Simulation summary

Crystal & Space group & System & Functional & Remark & Result \\
\hline
rutile GeO$_{2}$ & P4$_{2}$/mnm, No. 136 & Ti$_\text{i}$ diffusion, path: the lowest for long-range travel along one line, charge +2 & r²SCAN & not checked against measurements & diffusion energy barrier 1.94 eV; migration volume (positive if pressure raises the barrier) -4.0 Å3; dE_m/dε for in-plane biaxial strain, (001) plane (ε > 0 in tension) -9 meV/%; minimum strain derivative of the migration barrier over orientations, uniaxial stress along [100] (tensile strain positive) -64 meV/%; largest (most positive) strain coefficient of the migration energy among orientations, under uniaxial tension along [100] 59 meV/% \\
NiAl & Pm-3m & Be migration by the vacancy mechanism, on Al's site, paired with a vacancy of Al & r²SCAN & not checked against measurements; an upper bound; activation energies built on it missed their lab check & barrier to long-range 3D migration 2.12 eV; peak energy of the highest impurity–vacancy exchange step, measured from the most strongly bound impurity–vacancy pair 1.84 eV \\
Ni$_{2}$Si & Pnma, No. 62 & Ir diffusion by exchange with a vacancy, at a Ni lattice site with a paired Ni vacancy, cell axes ordered b < a < c & PBEsol on r2SCAN geometries & not checked against measurements; activation energies built on it missed their lab check & migration energy along [010] 1.46 eV; upper bound on E$_{m}$ for in-plane migration in (100) 1.98 eV; upper bound on the migration barrier for three-dimensional diffusion 2.40 eV; peak energy of the highest impurity–vacancy exchange step, measured from the most strongly bound impurity–vacancy pair 1.46 eV \\
Al & Fm$\bar{3}$m, No. 225 & Bi diffusion by exchange with a vacancy, occupying the Al lattice site, associated with a missing Al atom & PBEsol on r2SCAN geometries & not checked against measurements & barrier to long-range 3D migration 0.67 eV; peak energy of the highest impurity–vacancy exchange step, measured from the most strongly bound impurity–vacancy pair 0.24 eV; vacancy–solute binding energy, positive for attraction 0.45 eV \\